Calculated properties

formula  case  theory  remark  net Bader charge per unit area of the Si [e/nm²]
Ir/Si/Ir sandwich with fcc (111) leads and an Si coverage of 3.5 atoms/nm²  bottom-to-top order, close-packed directions parallel, both leads aligned  r²SCAN  an idealized interface  4.2